* NbWO4 (No. 65), (100) face, thickness t = 3.5 Å: DFT-LDA WF 6.1 eV
* rock-salt LaSe (No. 225), (001) face, thickness t = 12.2 Å: DFT (PBEsol) WF 2.6 eV
* SnCuO2 (P4mm), sheet, 3 layers: DFT-LDA (remark: doubtful) WF 5.6 eV
* D03 Fe3Ga, (110) face, thickness t = 8.0 Å: DFT (PBEsol) WF 4.8 eV
* TiZr (No. 59), (100) face, thickness t = 6.1 Å: DFT (PBEsol) WF 3.2 eV
* WTe2, sheet: DFT (PBEsol) WF 4.4 eV
* Co4HfZrSi4 (No. 12), (010) face, thickness t = 3.7 Å: r2SCAN meta-GGA WF 4.7 eV
* V (No. 229), (110) face, thickness t = 8.5 Å: DFT (PBE) WF 4.8 eV; vs measured: V (Im-3m): work function = 4.1 eV (value at 0 K)